DFT results

Task: estimate the r²SCAN result for tetragonal FeVTi2 (P4/mmm).
Answer: volume 14.3 Å³ per atom

Q: What does r²SCAN+rVV10 give for orthorhombic Ga4AgTe7 (Pmn2_1)?
A: The volume is 34.4 Å³ per atom.

Q: What does r²SCAN+U give for monoclinic VNa2F6 (C2/m)?
A: The volume is 12.6 Å³ per atom.

Task: estimate the r²SCAN+U result for orthorhombic MoSrO3 (Ibam).
Answer: volume 12.9 Å³ per atom

Task: estimate the r²SCAN result for monoclinic AuSiAs (C2).
Answer: volume 20.7 Å³ per atom

Task: estimate the r²SCAN result for tetragonal Rh9WNb2 (P4/mmm).
Answer: volume 14.3 Å³ per atom

Task: estimate the r²SCAN result for tetragonal Pd4RhBa2Sb3 (P-4m2).
Answer: volume 23.4 Å³ per atom

Task: estimate the r²SCAN result for Y4Ga3Sn (Pmm2).
Answer: volume 24.8 Å³ per atom

Q: What does r²SCAN+rVV10 give for orthorhombic PbLa2Sb (Cmcm)?
A: The volume is 34.1 Å³ per atom.

Q: What does r²SCAN give for ScNiPdPt (Pmmm)?
A: The volume is 14.7 Å³ per atom.

Task: estimate the r²SCAN result for orthorhombic Ni4HfSc2Ge2Si2 (Immm).
Answer: volume 14.3 Å³ per atom

Task: estimate the r²SCAN result for Nb4Cr2C3P3 (C2/c).
Answer: volume 12.9 Å³ per atom